GGA-PBEsol run on Cs₄ZnCl₆ (space group Im3̄m, No. 229), at 4.5 GPa finished: volume = 32.0 Å³/atom
GGA-PBEsol run on Sc3Ge2N3O4 (space group I-4m2) finished: volume = 10.5 Å³/atom